Simulation summary

Within HSE06 on r²SCAN geometries, an O atom (bonded to 1 In, 1 Ga and 1 Zn; 2.55 Å from the defect) at interstitial H (charge -1; as H on metal; nearest metals Ga at 1.5 Å, Zn at 2.3 Å, Ga at 2.5 Å, Ga at 2.9 Å and Zn at 3.0 Å) in glassy InGaZnO4 (remark: such values missed their lab check; a learned potential made the glass; the structure isn't a minimum in HSE06; usually not the lowest form at this charge) is found to have an oxygen-17 quadrupolar coupling C_Q of 5.30 MHz.
Within r2SCAN meta-GGA, an O atom (bonded to 3 In and 1 Ga; to 2 In and 1 Ga without the defect; 2.95 Å from the defect) at interstitial H (charge -1; as a hydroxyl; nearest metals Ga at 2.5 Å, Ga at 2.5 Å, Ga at 2.5 Å, In at 2.5 Å and Ga at 3.1 Å) in a-InGaO (In:Ga = 1:1) (remark: such values missed their lab check; a learned potential made the glass; metals trap two of the electrons, and in HSE06 such forms are almost never as stable as charge +1; includes a lasting rearrangement of the glass) is found to have an oxygen-17 quadrupolar coupling C_Q of 3.69 MHz and an EFG asymmetry parameter η of 0.39.
An O atom (bonded to 1 In, 1 Ga and 1 Zn; 3.21 Å from the defect) at an O vacancy holding one H (charge -1; as H on metal; the missing O was bonded to 1 In, 1 Ga and 1 Zn; nearest metals Ga at 1.9 Å, Zn at 1.9 Å, In at 2.2 Å, In at 3.5 Å and Ga at 3.5 Å) in amorphous In-Ga-Zn-O (In:Ga:Zn = 2:1:2) was studied in r2SCAN meta-GGA (remark: such values missed their lab check; a learned potential made the glass; it may ionize in a larger cell; metals trap two of the electrons, and in HSE06 such forms are almost never as stable as charge +1), where its oxygen-17 quadrupolar coupling C_Q equals 4.12 MHz and its EFG asymmetry parameter η equals 0.77.
Within LAK on r²SCAN geometries, an O atom (bonded to 2 In and 1 Ga; 2.76 Å from the defect) at interstitial H (charge -1; as H on metal; nearest metals In at 1.8 Å, In at 2.1 Å, In at 3.1 Å, In at 3.5 Å and In at 3.7 Å) in amorphous In-Ga oxide (In:Ga = 3:1) (remark: such values missed their lab check; a learned potential made the glass; usually not the lowest form at this charge) is found to have an oxygen-17 quadrupolar coupling C_Q of 5.03 MHz.